First-principles data

| Compound | Space group | Functional | Field gradient's asymmetry (Rh) |
|---|---|---|---|
| MnRhPt2 intermetallic | Cmmm, No. 65 | r2SCAN meta-GGA | 0.41 |